{"compound": "CoIrGa2 intermetallic", "space_group": "Fm-3m", "method": "DFT (r2SCAN)", "heat of formation [eV/atom]": -0.34}